First-principles data

Within EAM (force field), Cu₂PtAl₃ (P4/mmm) (remark: doubtful: it relaxed to a cell whose proportions differ from the given one's by over 8%) is found to have an elastic constant C11 of 61.74 GPa, an elastic constant C12 of 99.06 GPa, an elastic constant C13 of 86.12 GPa, an elastic constant C33 of 181.8 GPa and an elastic constant C44 of 42.83 GPa.
Within r2SCAN+D3(BJ), CClP (I4mm) (at a pressure of 1.5 GPa) is found to have an elastic constant C11 of 11.55 GPa, an elastic constant C12 of 17.29 GPa, an elastic constant C13 of 5.99 GPa, an elastic constant C33 of 40.89 GPa and an elastic constant C44 of -3.42 GPa.
Within SevenNet-0 (machine-learned potential), Sc2Ir3PdSi4 (P-4m2) (on the lattice of La2Ir3PdSi4) is found to have an elastic constant C11 of 97.78 GPa, an elastic constant C12 of 54.91 GPa, an elastic constant C13 of 86.58 GPa, an elastic constant C33 of 157.4 GPa and an elastic constant C44 of 12.69 GPa.
Within rev-vdW-DF2, SeF6 (Im-3m) (at 6 GPa) is found to have an elastic constant C11 of 145.0 GPa, an elastic constant C12 of 12.61 GPa and an elastic constant C44 of -5.86 GPa.